First-principles data

compound  symmetry  system  theory  remark  result
LiCuAl2Te4  I-4  -  perturbation theory (r2SCAN)  -  ε_∞ used in AMSET 7.1
AsGeSe  Pnna  -  HSE  -  calculated minimum vertical gap between the valence and conduction bands 2.38 eV
CuGdO₂  R3̄m  -  r2SCAN+U  -  largest atom-resolved magnetic moment 6.86 Bohr magnetons; magnetisation μ_0M 0.00 T; energy by which FM order is favored over the best competing order -4 meV per magnetic atom
MoO₁₂Se₃Y₂  P1̄  -  r2SCAN+rVV10  -  total magnetic moment per atom 0.00 μB/atom
orthorhombic CeO₃Sr  -  -  HSE  -  calculated minimum vertical gap between the valence and conduction bands 4.22 eV; calculated E_g (with SOC) 3.99 eV
A15 AsV₃  Pm3̄n  (100) slab  r²SCAN  -  surface energy γ 2.52 J/m^2
AsHgP  R3m  -  r2SCAN+rVV10  -  V/N 24.8 Å^3/atom
Rb₂Te₇Tl₁₂  P3̄  -  HSE  -  total magnetic moment per atom 0.00 μB/atom
Ag₃SnTe₃  R3̄  -  HSEsol  -  calculated density 7.42 g/cm^3; E_hull (compound itself excluded from the hull) 35 meV/atom
As₂BBaKO₈  Cc  -  HSE  -  calculated E_g 6.14 eV
CrTiVTe4  Cm  temperature: 300  HSE  without scattering by spins, k-mesh untested  lattice thermal conductivity (LTC) along the highest-LTC direction, HSE06-BTE, 300 K 2.18 W/m-K; orientation-averaged phonon thermal conductivity at 300 K excluding phonon-isotope scattering (BTE with the HSE06 hybrid functional) 1.78 W/m-K; BTE-calculated a-axis lattice thermal conductivity κ_L at T = 300 K at the HSE06 level 1.46 W/m-K; lattice thermal conductivity along the b axis at 300 K from the Boltzmann transport equation with HSE06 2.18 W/m-K; κ_L along c at 300 K (HSE06, phonon BTE) 1.41 W/m-K
K2Pd3Se4  Fddd  -  strained cells' stresses (r2SCAN+rVV10)  -  P-wave modulus (AMSET input) 42 GPa